At the binary-encounter-Bethe (BEB) theory on Hartree-Fock orbitals with an ωB97M-V threshold level, gaseous CrO2(OH)2 (name: dihydroxodioxochromium) (remark: not checked against measurements; its ionization threshold is unsure; Hartree-Fock's electronic state may differ from DFT's) shows a maximum total electron ionization cross section σ_max of 8.46 Å² and an incident electron energy at maximum ionization cross section of 106 eV.
At the HISS level, a near-interfacial (V_O + N) defect in the a-Al2O3/bixbyite In2O3(001) heterostructure (2.4 Å into the bixbyite In2O3 from interface 1) (remark: one site in one model; shallow levels aren't counted) shows an energetically favored charge state for a Fermi energy at the top of the bixbyite In2O3 valence band of 3 e and a stable charge state with the Fermi level at the conduction band minimum of bixbyite In2O3 of -1 e.
According to r2SCAN+rVV10 with HSE06 band edges, Si(As) in ordered In0.75Al0.25As [#215] (an ordered alloy, in the growth that favours it most, with chemical potentials relative to the elements of 0 eV for Si and -0.72 eV for As) (remark: the defect may not keep this charge in a larger cell; not checked against measurements) has a formation energy at the VBM for charge state +1 of 2.08 eV.
At the transition-state theory on rev-vdW-DF2//r2SCAN+rVV10 level, the reaction [C5HF6O2]* + RuO4 → [C5HF6O2]O2RuO2* at a full inhibitor layer of hexafluoroacetylacetone (enol) (bound by Hhfac + NH2* → C5HO2F6* + NH3; 1.7 per nm²) on amorphous Si3N4 with 4.3 NH2 and 4.3 NH per nm² (1.16 nm² cell, gas at 10 Pa) (remark: not checked against measurements; its edge-sharing tetrahedra may be unusually reactive; one patch of a glass that a learned potential made; the slab has a lower form; with estimated vibrations) shows an Arrhenius activation energy of the surface reaction starting from the adsorbed state at 250 °C of 0.44 eV, a log10 of the first-order rate constant for reaction of the adsorbed species, in s⁻¹, at 250 °C of 7.6 and a log10 of the site-normalised forward rate (s⁻¹) at 250 °C, reverse step neglected of -1.2.
According to HSE06 ΔSCF on r2SCAN geometries, Hf(Al) in alpha-aluminum oxide [#167] (charge -1, atom: Al with 3 O at 1.81 Å, 2.7 Å from the defect) (remark: such values missed their lab check, which had only other elements) has an Al 2p core-level binding energy shift from the defect-free crystal of -1.93 eV.
At the optB88-vdW//rev-vdW-DF2 level, the elementary step Nb(CH3)2* + * → Nb(CH3)* + CH3* on Si-terminated NbSi2(10-12) (remark: the same calculation in rev-vdW-DF2 missed its lab check; a bond is so stretched that an adsorbate may be little more than its pieces) shows an intrinsic activation energy of the surface step, from the adsorbed reactant of 0.06 eV.
At the ωB97M-V//ωB97X-D3(BJ) level, the addition reaction Ir(acac)(g) + H2O(g) → IrH(acac)(OH)(g) (acac: acetylacetonate) shows an Eckart tunnelling factor κ at 100 °C for the highest TS of 1, an Eckart tunnelling factor κ at 200 °C for the highest TS of 1, an Eckart tunnelling factor κ at 300 °C for the highest TS of 1 and an Eckart tunnelling factor κ at 400 °C for the highest TS of 1.
At the LAK on r2SCAN geometries level, a Zn atom (bonded to 4 O; 3.89 Å from the defect) at an O vacancy holding one H (charge +1; as H on metal; the missing O was bonded to 1 In, 1 Ga and 1 Zn; nearest metals Ga at 1.7 Å, Zn at 2.1 Å, In at 2.3 Å, Zn at 2.8 Å and Zn at 3.0 Å) in InGaZnO4 in the amorphous phase (remark: such values missed their lab check; a learned potential made the glass; the sign means little, as η is near 1) shows a ⁶⁷Zn quadrupole coupling constant (C_Q) of -25.9 MHz.
According to r2SCAN ΔSCF on r2SCAN+rVV10 geometries, a C atom (in C9H17HfN2; bonded to H, 2 C and Hf; one of 5 alike) of the adsorbed product of the step O-H* + HfCp(NMe2)3 → O-Hf(C5H5)(NMe2)2* + HNMe2 on OH-terminated m-HfO2(-111) (terminal OH: 2.3 nm⁻², bridging OH: 2.3 nm⁻²) (coverage 0.76 per nm²) (remark: not checked against measurements; the product may have lower forms) has a C 1s core-level shift with respect to C bound to H, 2 C and Hf in gas-phase CpHf(NMe2)3 of -0.29 eV, an initial-state part of the C 1s shift (relative to C bonded to H, 2 C and Hf in gaseous HfCp(NMe2)3) of 0.54 eV and a final-state (screening) part of the C 1s shift (relative to C bonded to H, 2 C and Hf in gaseous HfCp(NMe2)3) of -0.83 eV.
According to LAK + Boltzmann transport with a constant mean free path, La2Zn5Pb [Cmcm] (r2SCAN structure, axes a < c < b) (remark: not checked against measurements) has an orbital MR (B ⊥ I, Bλ = 100 T nm, three-axis average) of 2.5 %, an orbital MR (B ⊥ I, Bλ = 1000 T nm, three-axis average) of 69 %, a longitudinal orbital MR (three-axis average, field × mean free path = 100 T nm) of 1.6 % and a longitudinal orbital MR (three-axis average, field × mean free path = 1000 T nm) of 37 %.
According to HSE06 on r2SCAN geometries, a Ga atom (neighbours O at 1.82, 1.83, 1.91 and 1.99 Å; nearest metal Zn at 2.89 Å; 2.32 Å from the defect) at an O vacancy (charge +2; the missing O was bonded to 2 In, 1 Ga and 1 Zn; nearest metals In at 2.0 Å, Zn at 2.3 Å, Ga at 2.3 Å, In at 2.7 Å and In at 3.4 Å) in amorphous indium gallium zinc oxide with an atomic ratio of In:Ga:Zn = 4:2:3 (remark: such values missed their lab check; a learned potential made the glass; the structure isn't a minimum in HSE06) has a gallium-71 quadrupolar coupling C_Q of -28.2 MHz and a quadrupole asymmetry parameter η of 0.57.
According to ωB97M-V//ωB97X-D3(BJ), dissociative electron attachment to gas-phase GeF3 yielding F⁻ and GeF2 (remark: not checked against measurements) has a thermochemical reaction threshold ΔE(0 K) of -0.57 eV.
According to B3LYP-D4/C-PCM with no outer waters, aqueous [Co(C5H7O2)(OH)(H2O)2] (trigonal bipyramidal, quartet, ligand bound by 2 carbonyl O; ligand, in any protonation state: acetylacetonate) has a shortest bond length from Co to the ligand's carbonyl O of 2.004 Å, a longest bond length from Co to the ligand's carbonyl O of 2.024 Å, a Co–O distance to the hydroxido ligand of 1.921 angstrom, a d_min(Co–OH2) of 2.105 angstrom and a maximum Co–O distance to coordinated water of 2.292 angstrom.
According to PBE0-D3(BJ)/SMD//B3LYP-D4, the aqueous Ge(GeH3)2(OH)-SiH3 + OH⁻ reaction (Ge–Si cleavage, SiGe cluster model) (3 further explicit waters, etchant at 1 mol/L, associative path) (remark: this method missed its lab check; ωB97M-V's barriers for Ge and SiGe are far above those from measured etch rates) has a free energy of activation ΔG_act (25 °C, max. rise from reactants or any prior minimum) of 86.8 kJ/mol and a log₁₀(k_TST/s⁻¹) per bond (25 °C, [etchant] = 1 M) of -2.4.
According to r²SCAN, an extra Mg atom in amorphous MgAl2O4 (mean over cells' lowest sites) (remark: not checked against measurements; a learned potential made the glass; charge or spin leaves the guest in some cells; a charge between them is left out, as it didn't stay on the guest) has a (+2/0) level relative to the valence band maximum of 3.56 eV.
At the optB88-vdW//rev-vdW-DF2 level, the reaction NHNH* → NHN* + H* on Mo(111) (remark: the same calculation in rev-vdW-DF2 missed its lab check) shows an intrinsic activation energy of the surface step, from the adsorbed reactant of 0.76 eV and an apparent activation energy relative to the gas-phase reactant of -2.24 eV.